Simulation summary

According to r²SCAN on HSE06 geometries, the complex formed by lanthanum substituting for zirconium and the hydrogen interstitial in m-ZrO2 (charge +1, spin 1/2, about C1 symmetry, nucleus: Zr with 7 O at 2.01 to 2.37 Å, 2.13 Å from the atom with the most spin) (remark: a lower, rearranged state exists) has a quadrupolar coupling constant of ⁹¹Zr of -44.9 MHz and a ∫(ρ↑ − ρ↓) dV over the atom's Voronoi cell of -0.013 electrons.